Calculated properties

With HLE17, we obtain for a (001)-oriented film of TaMo (roughly 11 Å in thickness, corresponding to a {110} face of the cubic parent) a vacuum work function of 5.0 eV.
Calculations on a 2D form of ZrNbSe4 [P2/m] (2 ML) with LDA yield a vacuum work function of 5.3 eV.
Calculations on a (110)-oriented Sc2AgGa surface [P4/mmm] (11.7-Å-thick slab) with GGA-PBEsol yield a vacuum work function of 3.8 eV.
Calculations on a (100) film of CoPt2Ni (about 9 Å thick ({110} on the underlying tetragonal axes), with Sn for the outermost Pt) with HSE06 (remark: doubtful) yield a vacuum work function of 4.5 eV.